Calculated properties

CrNi₄ (I4/m) was studied in r²SCAN, where its magnitude of the Ni quadrupole coupling constant equals 7.13 MHz and its highest zero-field quadrupole resonance frequency of the Ni nuclei equals 3.81 MHz.

BiCuSnS4 (Imma) was studied in r²SCAN, where its magnitude of the Cu quadrupole coupling constant equals 10.0 MHz, its highest zero-field quadrupole resonance frequency of the Cu nuclei equals 5.16 MHz, its principal EFG component V_zz at the Sn site equals -6.05 ×10²¹ V/m² and its EFG asymmetry (Sn) equals 0.29.

Within r²SCAN+rVV10, Zr2Br3Cl3 (P-62m) is found to have a magnitude of the Br quadrupole coupling constant of 82.4 MHz, a highest zero-field quadrupole resonance frequency of the Br nuclei of 43.1 MHz, a principal EFG component V_zz at the Cl site of -3.74 ×10²¹ V/m², an EFG asymmetry (Cl) of 0.46, a magnitude of the Cl quadrupole coupling constant of 7.38 MHz and a highest zero-field quadrupole resonance frequency of the Cl nuclei of 3.82 MHz.

InAlVF₆ (P312) was studied in r²SCAN+U, where its magnitude of the Al quadrupole coupling constant equals 1.09 MHz, its highest zero-field quadrupole resonance frequency of the Al nuclei equals 0.327 MHz, its principal EFG component V_zz at the V site equals 1.61 ×10²¹ V/m², its EFG asymmetry (V) equals 0.00, its magnitude of the V quadrupole coupling constant equals 2.03 MHz and its highest zero-field quadrupole resonance frequency of the V nuclei equals 0.434 MHz.

Within r²SCAN, CaRhIn (P6̄2m) is found to have a magnitude of the In quadrupole coupling constant of 39.9 MHz and a highest zero-field quadrupole resonance frequency of the In nuclei of 6.61 MHz.

Rb₂TaOCl₅ (I4mm) was studied in r²SCAN+rVV10, where its magnitude of the Ta quadrupole coupling constant equals 2705 MHz, its highest zero-field quadrupole resonance frequency of the Ta nuclei equals 580 MHz, its principal EFG component V_zz at the O site equals -6.09 ×10²¹ V/m², its EFG asymmetry (O) equals 0.00, its magnitude of the O quadrupole coupling constant equals 3.77 MHz and its highest zero-field quadrupole resonance frequency of the O nuclei equals 1.13 MHz.

Within r²SCAN+U, Bi₂NpMoO₈ (C2/m) is found to have a magnitude of the Mo quadrupole coupling constant of 3.22 MHz and a highest zero-field quadrupole resonance frequency of the Mo nuclei of 0.880 MHz.

MgGaAl (Pnma) was studied in r²SCAN, where its magnitude of the Ga quadrupole coupling constant equals 5.58 MHz, its highest zero-field quadrupole resonance frequency of the Ga nuclei equals 2.82 MHz, its principal EFG component V_zz at the Al site equals 0.28 ×10²¹ V/m², its EFG asymmetry (Al) equals 1, its magnitude of the Al quadrupole coupling constant equals 0.995 MHz and its highest zero-field quadrupole resonance frequency of the Al nuclei equals 0.263 MHz.

Within r²SCAN, MnNiRh₄Ga₂ (P4/mmm) is found to have a magnitude of the Ni quadrupole coupling constant of 2.54 MHz, a highest zero-field quadrupole resonance frequency of the Ni nuclei of 1.27 MHz, a principal EFG component V_zz at the Rh site of -1.22 ×10²¹ V/m² and an EFG asymmetry (Rh) of 0.90.

Within r²SCAN, Zr₃Nb₂Ir₃ (P6₃/mcm) is found to have a magnitude of the Nb quadrupole coupling constant of 49.7 MHz and a highest zero-field quadrupole resonance frequency of the Nb nuclei of 8.29 MHz.

Li₂CuCoF₆ (P2₁/c) was studied in r²SCAN+U, where its magnitude of the Cu quadrupole coupling constant equals 106 MHz, its highest zero-field quadrupole resonance frequency of the Cu nuclei equals 53.1 MHz, its principal EFG component V_zz at the Co site equals 9.71 ×10²¹ V/m², its EFG asymmetry (Co) equals 0.39, its magnitude of the Co quadrupole coupling constant equals 98.6 MHz and its highest zero-field quadrupole resonance frequency of the Co nuclei equals 20.8 MHz.

C5H13ClN2O2S (P21/m) was studied in r²SCAN+rVV10, where its magnitude of the S quadrupole coupling constant equals 5.77 MHz, its highest zero-field quadrupole resonance frequency of the S nuclei equals 3.01 MHz, its principal EFG component V_zz at the Cl site equals 3.59 ×10²¹ V/m², its EFG asymmetry (Cl) equals 0.05, its magnitude of the Cl quadrupole coupling constant equals 7.09 MHz and its highest zero-field quadrupole resonance frequency of the Cl nuclei equals 3.54 MHz.